{"formula": "Si: the Si(001) surface with 1 B, 1 C, 1 Si and 1 H added, structure 51e7b2", "xc": "PBEsol", "energy relative to the starting structure [eV]": -0.25}